Relaxed structures from a DFT study of these cases:
- an N vacancy with added H and F near the interface of Si3N4 on the polar faces of GaN
- an N vacancy near the interface of Si3N4 on the polar faces of GaN

They can include metastable forms and reference structures, such as a clean host or a free molecule. Learned potentials proposed many of the starting structures, and made any amorphous part.

A periodic cell (FGa75H22N145Si50, charge +1), relaxed in HSE06:
293
Lattice="11.4786 0 0 -0.4415 11.4701 0 -0.2932 -0.2245 23.9293" pbc="T T T"
H 7.248 10.302 0.025
N 10.161 1.231 0.446
N 0.028 6.631 0.542
N 9.184 4.406 0.685
N 6.995 1.967 0.817
N 3.839 2.715 0.839
N 0.761 3.567 0.837
N 6.132 4.983 0.762
N 2.166 8.859 0.84
N 10.539 9.637 0.794
N 4.306 11.088 0.778
N 1.687 0.433 0.864
N 3.055 5.778 0.887
N 8.307 7.359 0.932
N 5.267 8.08 0.902
N 7.419 10.403 1.012
Ga 8.74 2.501 1.252
Ga 9.232 10.973 1.32
Ga 6.531 0.272 1.449
Ga 0.404 1.682 1.36
Ga 5.692 3.175 1.408
Ga 10.951 4.877 1.416
Ga 4.754 6.263 1.416
Ga 1.78 7.031 1.366
Ga 10.135 7.842 1.354
Ga 0.841 10.183 1.395
Ga 3.378 0.902 1.453
Ga 2.582 4.083 1.466
Ga 7.846 5.564 1.457
Ga 3.918 9.339 1.494
Ga 7.001 8.616 1.564
N 0.355 1.746 3.339
N 8.799 2.51 3.273
N 10.969 4.837 3.34
N 10.107 7.85 3.32
N 9.222 10.941 3.303
N 6.535 0.199 3.404
N 3.479 0.951 3.406
N 5.656 3.265 3.37
N 2.571 4.003 3.411
N 7.878 5.554 3.381
N 4.818 6.319 3.388
N 1.692 7.093 3.356
N 3.911 9.367 3.415
N 0.815 10.125 3.371
N 7.005 8.615 3.47
Ga 1.685 0.456 3.979
Ga 10.093 1.242 3.989
Ga 7.014 2 3.952
Ga 3.905 2.737 4.025
Ga 0.804 3.513 3.995
Ga 9.214 4.272 3.979
Ga 6.105 5.032 4.016
Ga 3.026 5.809 3.974
Ga -0.05 6.605 4.016
Ga 8.354 7.338 4.018
Ga 2.124 8.864 4.019
Ga 10.531 9.65 3.978
Ga 7.457 10.432 4.004
Ga 5.229 8.086 4.055
Ga 4.346 11.161 4.054
N 7.011 1.993 5.931
N 9.22 4.281 5.937
N 3.025 5.809 5.947
N 10.53 9.652 5.946
N 1.692 0.464 5.958
N 10.095 1.23 5.957
N 3.908 2.746 5.978
N 0.811 3.515 5.955
N 6.12 5.036 5.962
N -0.063 6.588 5.971
N 8.347 7.35 5.968
N 5.227 8.099 5.992
N 2.133 8.877 5.972
N 7.455 10.421 5.96
N 4.346 11.164 6
Ga 6.561 0.217 6.593
Ga 3.45 0.97 6.615
Ga 0.383 1.734 6.615
Ga 8.765 2.498 6.579
Ga 5.678 3.248 6.588
Ga 2.583 4.026 6.588
Ga 10.985 4.792 6.585
Ga 7.886 5.554 6.556
Ga 4.788 6.301 6.59
Ga 1.719 7.088 6.588
Ga 10.108 7.882 6.598
Ga 7.001 8.634 6.564
Ga 3.896 9.377 6.605
Ga 0.817 10.159 6.606
Ga 9.214 10.921 6.601
N 8.764 2.508 8.539
N 5.675 3.245 8.547
N 11.003 4.798 8.549
N 7.886 5.569 8.502
N 4.796 6.288 8.543
N 1.726 7.09 8.541
N 6.987 8.641 8.515
N 3.891 9.365 8.549
N 6.551 0.205 8.562
N 3.452 0.972 8.576
N 0.392 1.728 8.594
N 2.586 4.019 8.55
N 10.116 7.91 8.573
N 0.83 10.158 8.585
N 9.211 10.923 8.57
Ga 9.215 4.306 9.118
Ga -0.035 6.599 9.127
Ga 8.315 7.365 9.079
Ga 5.224 8.085 9.125
Ga 10.088 1.242 9.191
Ga 6.999 1.987 9.186
Ga 3.906 2.754 9.208
Ga 0.847 3.511 9.224
Ga 6.134 5.022 9.155
Ga 3.025 5.795 9.189
Ga 2.139 8.864 9.215
Ga 10.558 9.713 9.239
Ga 7.439 10.408 9.183
Ga 4.324 11.148 9.171
Ga 1.716 0.451 9.276
N 8.326 7.407 11.012
N 10.063 1.256 11.138
N 9.224 4.357 11.051
N 6.17 4.995 11.124
N 3.019 5.787 11.136
N -0.045 6.649 11.093
N 5.223 8.04 11.063
N 4.283 11.095 11.113
N 7.005 1.971 11.16
N 3.91 2.759 11.167
N 0.845 3.524 11.22
N 2.146 8.831 11.182
N 7.422 10.399 11.161
N 1.723 0.427 11.268
N 10.565 9.761 11.308
Ga 10.085 7.933 11.502
Ga 10.992 4.855 11.637
Ga 6.475 0.171 11.722
Ga 8.778 2.584 11.704
Ga 7.906 5.643 11.676
Ga 4.805 6.244 11.71
Ga 6.95 8.605 11.691
Ga 3.929 9.288 11.742
Ga 0.358 1.714 11.841
Ga 5.676 3.221 11.775
Ga 1.728 7.05 11.828
Ga 3.499 0.969 11.856
Ga 2.614 4.041 11.92
Ga 9.112 11.019 11.862
Ga 0.94 10.106 12.005
H 0.2 1.539 13.385
F 9.172 8.665 13.369
H 3.761 1.119 13.45
N 6.093 0.016 13.554
N 8.917 3.031 13.556
N 10.917 5.142 13.588
N 8.336 5.964 13.556
N 4.993 6.059 13.614
N 6.779 8.271 13.575
H 10.705 7.649 13.689
N 2.931 4.22 13.805
N 1.642 7.004 13.774
N 4.025 8.7 13.759
N 9.004 0.056 13.929
N 5.561 3.125 13.864
H 0.044 4.405 13.985
N 1.49 9.741 13.968
H 6.53 3.361 14.102
Si 9.238 4.641 14.081
Si 8.196 7.55 14.136
H 4.293 9.624 14.128
Si 5.374 7.581 14.224
Si 0.073 6.662 14.333
Si 4.526 4.607 14.365
H 0.467 2.601 14.51
Si 2.415 8.338 14.508
H 9.304 11.041 14.477
Si 5.563 1.335 14.579
Si 6.946 11.221 14.631
Si 8.808 1.769 14.71
N 0.561 3.354 15.195
N 7.231 1.409 15.281
Si 2.182 3.87 15.291
Si 0.874 10.576 15.259
N 1.514 0.783 15.501
N 9.235 4.375 15.738
N 10.653 10.641 15.677
N 8.49 7.908 15.803
N 4.644 0.443 15.907
N 10.077 1.843 15.904
N 3.376 2.712 15.855
N 5.682 7.645 15.923
N 6.586 10.187 15.921
N -0.346 6.745 16.022
N 4.692 4.809 16.091
Si 10.609 3.453 16.188
N 2.806 8.04 16.199
Si -0.118 0.802 16.275
Si 3.01 1.153 16.291
H 9.096 5.143 16.381
N 1.946 5.228 16.41
Si 7.026 8.607 16.438
Si 9.825 7.573 16.871
Si 4.376 7.925 16.94
N 1.276 10.019 16.898
Si 5.265 10.865 16.929
Si 4.529 3.321 16.997
H 6.408 2.037 17.07
Si 3.446 5.379 17.211
Si 0.503 5.709 17.199
Si -0.375 10.201 17.302
N 4.243 9.577 17.543
N 11.061 4.192 17.633
Si 2.503 9.165 17.612
N 5.682 2.335 17.724
H 6.81 6.041 17.827
N 2.569 1.347 17.929
N 10.301 8.899 17.919
N -0.159 0.317 17.995
N 9.397 6.427 18.058
N 4.064 6.68 18.113
N 7.088 8.761 18.145
N 6.843 0.113 18.176
N 3.492 3.989 18.207
H 2.024 0.61 18.348
N 0.605 6.732 18.599
H 8.712 2.135 18.725
Si 7.928 5.986 18.784
Si 2.671 2.716 18.949
Si 7.367 10.356 18.878
N 9.638 2.197 19.134
Si 10.054 3.873 19.072
Si 5.898 1.269 19.162
N 8.354 4.425 19.336
N 2.105 8.837 19.337
Si 10.361 0.676 19.427
Si 10.56 6.501 19.368
N 8.979 10.659 19.489
Si 10.105 9.283 19.629
Si 6.5 8.116 19.718
Si 4.275 6.265 19.836
N 4.979 -0.078 19.957
N 1.302 3.024 19.975
Si 1.601 7.258 19.953
N 3.826 2.276 20.115
N 10.925 4.971 20.08
N 5.425 4.893 20.179
N 7.499 6.85 20.234
N 2.562 5.854 20.279
N 9.89 7.76 20.304
N 4.895 7.916 20.27
N 6.64 9.744 20.312
N 6.403 2.475 20.365
Si 7.107 4.046 20.44
N 2.137 0.312 20.506
Si 1.124 4.651 20.621
N -0.03 9.882 20.572
Si 1.716 10.057 20.578
Si 3.772 0.718 20.805
Si 4.898 3.351 20.761
Si 4.781 9.732 20.802
N 10.99 0.924 21.14
Si 1.13 1.593 21.06
H -0.392 10.692 21.09
Si 8.69 7.36 21.465
H 0.143 8.217 21.5
N 0.69 7.36 21.554
N 3.14 9.883 21.667
Si 7.262 10.082 21.913
N 8.371 0.268 22.149
N 7.362 4.302 22.174
N 0.768 4.825 22.326
N 8.198 8.73 22.314
N 4.517 3.623 22.415
N 9.543 6.021 22.36
N 5.531 10.139 22.398
H 7.566 0.813 22.475
N 4.072 0.931 22.477
Si 9.806 1.249 22.509
N 1.674 2.296 22.542
N 10.12 3.025 22.524
H 5.478 6.11 22.561
Si -0.172 6.23 22.648
Si 8.968 4.39 22.839
Si 5.783 4.716 22.941
Si 3.426 2.399 23.048
Si 0.376 3.346 23.045
Si 4.055 10.822 22.958
H 1.928 8.637 23.749
H 10.179 9.396 23.704
H 5.016 7.91 23.814
H 7.964 7.293 23.852

A periodic cell (FGa75H22N145Si50, charge +1), relaxed in HSE06:
293
Lattice="11.4786 0 0 -0.4415 11.4701 0 -0.2932 -0.2245 23.9293" pbc="T T T"
H 7.247 10.305 0.023
N 10.161 1.231 0.445
N 0.028 6.63 0.543
N 9.185 4.406 0.684
N 6.995 1.967 0.818
N 3.84 2.714 0.839
N 0.761 3.566 0.837
N 6.133 4.983 0.763
N 2.165 8.859 0.841
N 10.538 9.637 0.795
N 4.307 11.087 0.775
N 1.686 0.433 0.864
N 3.054 5.777 0.888
N 8.307 7.36 0.93
N 5.265 8.079 0.903
N 7.419 10.403 1.011
Ga 8.74 2.501 1.252
Ga 9.231 10.973 1.321
Ga 6.531 0.272 1.449
Ga 0.403 1.682 1.362
Ga 5.692 3.175 1.409
Ga 10.952 4.876 1.416
Ga 4.753 6.263 1.417
Ga 1.78 7.031 1.369
Ga 10.134 7.842 1.355
Ga 0.84 10.184 1.397
Ga 3.378 0.901 1.453
Ga 2.582 4.083 1.467
Ga 7.847 5.564 1.457
Ga 3.916 9.339 1.495
Ga 7 8.616 1.564
N 0.353 1.745 3.341
N 8.798 2.509 3.274
N 10.967 4.837 3.34
N 10.105 7.85 3.321
N 9.219 10.941 3.304
N 6.533 0.198 3.404
N 3.476 0.95 3.406
N 5.654 3.264 3.371
N 2.569 4.002 3.412
N 7.876 5.553 3.381
N 4.815 6.319 3.389
N 1.689 7.093 3.358
N 3.908 9.367 3.416
N 0.812 10.125 3.372
N 7.003 8.616 3.47
Ga 1.682 0.455 3.982
Ga 10.091 1.241 3.991
Ga 7.012 2 3.953
Ga 3.902 2.736 4.026
Ga 0.801 3.512 3.997
Ga 9.212 4.271 3.98
Ga 6.102 5.032 4.017
Ga 3.023 5.808 3.976
Ga -0.053 6.604 4.018
Ga 8.351 7.338 4.019
Ga 2.12 8.864 4.022
Ga 10.528 9.65 3.98
Ga 7.455 10.432 4.006
Ga 5.227 8.086 4.055
Ga 4.344 11.161 4.055
N 7.008 1.993 5.932
N 9.217 4.28 5.938
N 3.019 5.809 5.949
N 10.525 9.652 5.948
N 1.687 0.462 5.962
N 10.091 1.228 5.96
N 3.903 2.745 5.98
N 0.807 3.514 5.958
N 6.115 5.035 5.962
N -0.068 6.588 5.972
N 8.342 7.35 5.968
N 5.222 8.099 5.992
N 2.127 8.878 5.975
N 7.452 10.421 5.962
N 4.342 11.164 6.002
Ga 6.557 0.216 6.595
Ga 3.445 0.969 6.617
Ga 0.379 1.734 6.619
Ga 8.761 2.498 6.582
Ga 5.674 3.247 6.588
Ga 2.578 4.025 6.591
Ga 10.981 4.793 6.589
Ga 7.882 5.554 6.557
Ga 4.783 6.301 6.59
Ga 1.713 7.088 6.593
Ga 10.103 7.882 6.601
Ga 6.996 8.634 6.565
Ga 3.891 9.377 6.606
Ga 0.81 10.157 6.614
Ga 9.211 10.919 6.606
N 8.759 2.508 8.541
N 5.669 3.243 8.547
N 7.879 5.567 8.502
N 4.789 6.287 8.542
N 1.718 7.09 8.546
N 6.981 8.64 8.515
N 6.545 0.205 8.563
N 3.444 0.97 8.579
N 0.386 1.729 8.599
N 2.58 4.018 8.553
N 10.998 4.801 8.553
N 10.107 7.91 8.574
N 3.883 9.365 8.55
N 0.816 10.155 8.597
N 9.207 10.921 8.577
Ga 9.21 4.307 9.12
Ga -0.045 6.604 9.14
Ga 8.31 7.364 9.081
Ga 5.217 8.084 9.123
Ga 10.083 1.241 9.196
Ga 6.995 1.987 9.188
Ga 3.9 2.752 9.208
Ga 0.84 3.513 9.228
Ga 6.127 5.021 9.154
Ga 3.019 5.794 9.189
Ga 2.132 8.864 9.22
Ga 7.434 10.407 9.184
Ga 4.318 11.147 9.172
Ga 1.708 0.449 9.281
Ga 10.545 9.704 9.257
N 8.309 7.401 11.009
N 10.056 1.257 11.142
N 9.22 4.36 11.054
N 6.158 4.992 11.121
N 3.012 5.786 11.135
N -0.06 6.661 11.101
N 5.212 8.04 11.059
N 4.277 11.095 11.114
N 7.002 1.974 11.162
N 3.902 2.755 11.168
N 0.837 3.528 11.228
N 2.139 8.832 11.188
N 7.416 10.401 11.161
N 1.714 0.425 11.272
N 10.545 9.753 11.348
Ga 10.987 4.865 11.637
Ga 10.053 7.928 11.565
Ga 6.47 0.172 11.72
Ga 8.776 2.589 11.707
Ga 7.892 5.638 11.68
Ga 4.799 6.246 11.709
Ga 6.94 8.607 11.689
Ga 3.925 9.289 11.744
Ga 0.351 1.715 11.846
Ga 5.669 3.22 11.773
Ga 1.723 7.05 11.823
Ga 3.492 0.966 11.859
Ga 2.611 4.04 11.92
Ga 9.102 11.023 11.872
Ga 0.934 10.105 12.018
H 9.018 8.561 13.244
H 0.196 1.535 13.39
H 3.756 1.118 13.452
N 6.095 0.021 13.554
N 8.935 3.038 13.559
N 10.917 5.184 13.6
N 8.302 5.955 13.556
N 4.992 6.065 13.612
N 6.766 8.298 13.57
F 10.756 7.808 13.718
N 2.935 4.219 13.804
N 1.681 7.001 13.783
N 4.037 8.708 13.76
N 9.011 0.046 13.929
N 5.564 3.127 13.865
H 0.032 4.428 13.99
N 1.519 9.754 13.973
H 6.532 3.367 14.098
Si 9.224 4.657 14.086
Si 8.223 7.591 14.066
H 4.315 9.633 14.12
Si 5.382 7.584 14.224
Si 4.53 4.611 14.363
Si 0.159 6.623 14.388
H 0.463 2.611 14.497
Si 2.441 8.352 14.512
H 9.311 11.037 14.483
Si 5.57 1.34 14.58
Si 6.949 11.22 14.627
Si 8.817 1.771 14.708
N 0.56 3.365 15.181
N 7.241 1.411 15.275
Si 2.187 3.865 15.288
Si 0.89 10.583 15.26
N 1.522 0.79 15.503
N 9.24 4.381 15.742
N 10.667 10.642 15.674
N 8.518 7.937 15.762
N 4.653 0.447 15.909
N 10.085 1.844 15.903
N 3.381 2.713 15.857
N 5.697 7.644 15.922
N 6.592 10.191 15.918
N -0.324 6.74 16.034
N 4.697 4.812 16.089
Si 10.613 3.455 16.184
N 2.821 8.041 16.201
Si -0.11 0.803 16.274
Si 3.019 1.155 16.294
H 9.1 5.144 16.39
N 1.949 5.227 16.406
Si 7.047 8.608 16.418
Si 9.829 7.581 16.856
Si 4.393 7.927 16.942
N 1.291 10.024 16.899
Si 5.275 10.866 16.928
Si 4.534 3.325 16.997
H 6.415 2.043 17.069
Si 3.452 5.384 17.207
Si 0.511 5.698 17.213
Si -0.362 10.202 17.3
N 4.255 9.579 17.546
N 11.068 4.186 17.633
Si 2.516 9.166 17.614
N 5.688 2.34 17.724
H 6.815 6.039 17.819
N 2.577 1.349 17.931
N 10.315 8.898 17.914
N -0.152 0.317 17.994
N 9.402 6.431 18.044
N 4.072 6.681 18.113
N 7.104 8.761 18.132
N 6.852 0.116 18.174
N 3.494 3.993 18.205
H 2.035 0.612 18.353
N 0.613 6.729 18.604
H 8.717 2.131 18.722
Si 7.934 5.987 18.774
Si 2.675 2.72 18.949
Si 7.377 10.355 18.87
N 9.642 2.194 19.134
Si 10.057 3.87 19.073
Si 5.906 1.271 19.16
N 8.36 4.427 19.33
N 2.112 8.836 19.337
Si 10.367 0.675 19.426
Si 10.562 6.501 19.361
N 8.988 10.657 19.484
Si 10.113 9.282 19.623
Si 6.508 8.117 19.707
Si 4.281 6.266 19.835
N 4.985 -0.074 19.954
N 1.305 3.026 19.975
Si 1.606 7.259 19.958
N 3.829 2.28 20.116
N 10.927 4.972 20.077
N 5.43 4.894 20.178
N 7.505 6.85 20.225
N 2.568 5.855 20.282
N 9.895 7.76 20.298
N 4.903 7.918 20.264
N 6.646 9.744 20.303
N 6.409 2.477 20.364
Si 7.112 4.051 20.437
N 2.143 0.313 20.506
Si 1.127 4.652 20.621
N -0.024 9.882 20.568
Si 1.723 10.058 20.577
Si 3.778 0.72 20.803
Si 4.904 3.352 20.762
Si 4.789 9.733 20.797
N 10.996 0.924 21.139
Si 1.135 1.593 21.06
H -0.387 10.69 21.087
Si 8.694 7.359 21.46
H 0.146 8.219 21.502
N 0.694 7.361 21.557
N 3.147 9.883 21.664
Si 7.268 10.081 21.907
N 8.376 0.267 22.145
N 7.366 4.304 22.172
N 0.77 4.825 22.325
N 8.203 8.729 22.308
N 4.521 3.624 22.416
N 9.546 6.021 22.357
N 5.538 10.14 22.392
H 7.57 0.811 22.469
N 4.077 0.932 22.476
Si 9.809 1.249 22.508
N 1.677 2.297 22.541
N 10.122 3.025 22.523
H 5.485 6.112 22.561
Si -0.17 6.231 22.65
Si 8.971 4.391 22.838
Si 5.787 4.717 22.941
Si 3.43 2.399 23.048
Si 0.379 3.346 23.045
Si 4.061 10.822 22.955
H 10.178 9.396 23.705
H 5.013 7.909 23.814
H 1.926 8.636 23.75
H 7.965 7.293 23.851

A periodic cell (FGa75H22N145Si50, net moment 1 μB), relaxed in HSE06:
293
Lattice="11.4786 0 0 -0.4415 11.4701 0 -0.2932 -0.2245 23.9293" pbc="T T T"
H 7.271 10.275 0.023
N 10.168 1.227 0.443
N 0.034 6.625 0.537
N 9.186 4.401 0.681
N 7.002 1.957 0.813
N 3.845 2.71 0.836
N 0.767 3.563 0.831
N 6.139 4.974 0.761
N 2.177 8.85 0.831
N 10.548 9.63 0.786
N 4.309 11.085 0.777
N 1.696 0.426 0.854
N 3.066 5.77 0.879
N 8.314 7.35 0.93
N 5.276 8.072 0.898
N 7.429 10.393 1.01
Ga 8.747 2.493 1.251
Ga 10.143 7.835 1.35
Ga 9.242 10.965 1.317
Ga 6.539 0.26 1.444
Ga 0.413 1.675 1.353
Ga 5.699 3.165 1.406
Ga 10.955 4.869 1.411
Ga 4.763 6.254 1.415
Ga 1.789 7.023 1.359
Ga 0.852 10.176 1.388
Ga 3.384 0.897 1.453
Ga 2.589 4.077 1.462
Ga 7.852 5.555 1.457
Ga 3.928 9.331 1.49
Ga 7.009 8.606 1.564
N 0.369 1.728 3.331
N 8.812 2.491 3.268
N 10.98 4.819 3.333
N 1.707 7.077 3.346
N 10.121 7.834 3.311
N 9.235 10.925 3.296
N 6.548 0.18 3.398
N 3.491 0.935 3.403
N 5.668 3.249 3.368
N 2.585 3.987 3.403
N 7.889 5.537 3.377
N 4.833 6.304 3.385
N 3.927 9.351 3.409
N 0.83 10.11 3.36
N 7.018 8.599 3.466
Ga 1.698 0.439 3.981
Ga 10.107 1.223 3.988
Ga 7.027 1.98 3.952
Ga 3.916 2.721 4.026
Ga 0.818 3.494 3.989
Ga 9.224 4.254 3.976
Ga 6.119 5.016 4.021
Ga 3.041 5.792 3.972
Ga -0.035 6.587 4.008
Ga 8.367 7.321 4.015
Ga 2.139 8.849 4.015
Ga 10.547 9.634 3.973
Ga 7.472 10.414 4.008
Ga 5.245 8.07 4.058
Ga 4.36 11.143 4.055
N 7.026 1.964 5.926
N 0.834 3.486 5.944
N 9.231 4.253 5.928
N 3.048 5.783 5.936
N 10.551 9.629 5.931
N 1.71 0.438 5.955
N 10.114 1.201 5.951
N 3.923 2.723 5.977
N 6.139 5.014 5.964
N -0.041 6.56 5.953
N 8.365 7.325 5.955
N 5.25 8.076 5.993
N 2.156 8.857 5.961
N 7.475 10.393 5.96
N 4.364 11.139 5.999
Ga 6.581 0.186 6.599
Ga 3.468 0.944 6.619
Ga 0.401 1.708 6.617
Ga 8.783 2.466 6.577
Ga 5.696 3.222 6.586
Ga 2.599 4.005 6.593
Ga 11.002 4.762 6.568
Ga 7.909 5.537 6.565
Ga 4.805 6.28 6.597
Ga 1.743 7.066 6.576
Ga 10.129 7.857 6.588
Ga 7.028 8.604 6.581
Ga 3.918 9.35 6.613
Ga 0.834 10.13 6.612
Ga 9.237 10.889 6.61
N 8.781 2.46 8.53
N 5.694 3.211 8.539
N 11.02 4.748 8.512
N 7.914 5.549 8.51
N 4.816 6.265 8.545
N 1.761 7.064 8.512
N 10.151 7.875 8.532
N 7.03 8.599 8.527
N 6.572 0.165 8.562
N 3.473 0.941 8.576
N 0.412 1.696 8.591
N 2.605 3.999 8.555
N 3.924 9.329 8.554
N 0.852 10.122 8.58
N 9.239 10.876 8.571
Ga 9.239 4.261 9.096
Ga 6.153 4.993 9.14
Ga -0.009 6.559 9.089
Ga 8.388 7.348 9.128
Ga 5.267 8.056 9.147
Ga 10.111 1.193 9.196
Ga 7.016 1.949 9.184
Ga 3.922 2.726 9.209
Ga 0.862 3.483 9.225
Ga 3.042 5.78 9.205
Ga 2.161 8.829 9.218
Ga 7.468 10.37 9.198
Ga 4.344 11.113 9.179
Ga 1.733 0.413 9.278
Ga 10.584 9.645 9.275
N 9.236 4.287 11.024
N 0.026 6.542 10.982
N 10.083 1.202 11.142
N 6.186 4.956 11.098
N 8.431 7.377 11.059
N 5.283 8.012 11.085
N 4.301 11.056 11.118
N 7.011 1.929 11.152
N 3.922 2.733 11.168
N 0.861 3.484 11.224
N 3.053 5.78 11.158
N 2.17 8.795 11.177
N 7.446 10.36 11.17
N 1.747 0.4 11.262
N 10.605 9.707 11.283
Ga 10.998 4.821 11.61
Ga 7.94 5.605 11.586
Ga 6.497 0.125 11.727
Ga 8.791 2.52 11.697
Ga 4.845 6.218 11.712
Ga 7.033 8.552 11.742
Ga 0.377 1.676 11.843
Ga 5.691 3.189 11.763
Ga 1.693 7.014 11.835
Ga 10.246 7.834 11.78
Ga 3.951 9.237 11.75
Ga 3.517 0.935 11.851
Ga 2.626 4.028 11.912
Ga 9.157 10.933 11.855
Ga 0.954 10.073 11.998
H 3.774 1.114 13.448
H 0.223 1.523 13.389
N 10.712 5.201 13.527
F 9.16 9.141 13.537
N 6.09 0.004 13.555
N 8.878 2.958 13.551
N 8.088 5.807 13.564
N 5.115 6.014 13.622
N 6.94 8.192 13.614
N 1.315 7.108 13.745
N 4.014 8.601 13.749
N 2.932 4.284 13.796
H 7.105 5.692 13.838
N 5.546 3.103 13.864
N 8.981 0.091 13.973
H -0.078 4.59 14.005
N 1.534 9.799 13.973
H 6.518 3.316 14.106
Si 9.148 4.554 14.061
H 4.219 9.529 14.145
Si -0.418 6.889 14.163
Si 5.472 7.569 14.22
Si 8.564 7.673 14.165
H 0.412 2.696 14.436
Si 4.53 4.597 14.371
Si 2.314 8.296 14.493
H 9.281 11.047 14.484
Si 5.545 1.317 14.573
Si 6.933 11.215 14.643
Si 8.784 1.741 14.741
N 0.512 3.447 15.121
N 7.196 1.403 15.307
Si 2.143 3.93 15.264
Si 0.876 10.61 15.259
N 1.487 0.824 15.503
N 9.173 4.36 15.729
N 10.655 10.658 15.694
N 3.329 2.751 15.845
N 4.611 0.462 15.903
N 10.073 1.87 15.917
N 5.677 7.641 15.929
N 8.484 7.976 15.882
N 6.545 10.189 15.927
N -0.416 6.828 15.99
N 4.687 4.819 16.096
Si 10.589 3.49 16.164
N 2.775 8.041 16.184
Si -0.133 0.82 16.282
Si 2.985 1.187 16.28
H 9.054 5.17 16.322
N 1.933 5.265 16.399
Si 7.007 8.616 16.445
Si 9.808 7.619 16.912
Si 4.352 7.931 16.912
N 1.282 10.058 16.901
Si 5.237 10.874 16.922
Si 4.499 3.332 16.991
H 6.37 2.039 17.055
Si 0.474 5.793 17.124
Si 3.424 5.392 17.209
Si -0.369 10.222 17.314
N 4.222 9.579 17.529
N 11.044 4.245 17.596
Si 2.489 9.172 17.602
N 5.651 2.342 17.718
H 6.793 6.068 17.846
N 2.567 1.365 17.928
N -0.162 0.338 18.007
N 10.317 8.934 17.964
N 9.381 6.457 18.087
N 4.044 6.696 18.106
N 6.824 0.123 18.175
N 3.473 4.005 18.208
N 7.059 8.779 18.159
H 2.036 0.618 18.347
N 0.59 6.761 18.579
H 8.716 2.163 18.707
Si 7.916 6.009 18.797
Si 2.655 2.731 18.946
Si 7.352 10.37 18.882
Si 10.049 3.908 19.041
N 9.639 2.227 19.123
Si 5.885 1.279 19.152
N 8.342 4.441 19.331
N 2.091 8.855 19.336
Si 10.349 0.701 19.424
Si 10.556 6.528 19.369
N 8.963 10.687 19.503
Si 6.487 8.133 19.721
Si 10.1 9.313 19.655
Si 4.261 6.281 19.825
Si 1.588 7.271 19.932
N 4.965 -0.065 19.955
N 1.283 3.035 19.968
N 3.801 2.296 20.125
N 10.92 4.991 20.069
N 5.414 4.908 20.177
N 2.548 5.866 20.268
N 7.485 6.868 20.252
N 9.885 7.783 20.322
N 4.881 7.93 20.27
N 6.628 9.76 20.32
N 6.387 2.487 20.354
Si 7.1 4.054 20.431
N 2.129 0.323 20.504
Si 1.111 4.665 20.607
N -0.038 9.897 20.612
Si 1.707 10.067 20.583
Si 3.762 0.733 20.803
Si 4.886 3.367 20.755
Si 4.771 9.744 20.802
N 10.982 0.941 21.138
Si 1.123 1.605 21.053
H -0.39 10.714 21.123
N 0.685 7.364 21.547
Si 8.681 7.378 21.47
H 0.141 8.225 21.502
N 3.13 9.89 21.671
Si 7.253 10.097 21.916
N 8.363 0.283 22.158
N 7.361 4.3 22.169
N 0.763 4.83 22.317
N 8.189 8.747 22.324
N 4.516 3.63 22.415
N 9.536 6.029 22.362
N 5.522 10.148 22.401
H 7.565 0.823 22.509
N 4.068 0.936 22.476
Si 9.803 1.257 22.507
N 1.673 2.304 22.536
N 10.119 3.032 22.526
H 5.488 6.112 22.568
Si -0.176 6.235 22.64
Si 8.967 4.394 22.835
Si 5.786 4.715 22.94
Si 3.425 2.404 23.045
Si 0.377 3.352 23.04
Si 4.048 10.827 22.957
H 1.941 8.629 23.741
H 10.186 9.39 23.697
H 5.025 7.9 23.81
H 7.969 7.281 23.85
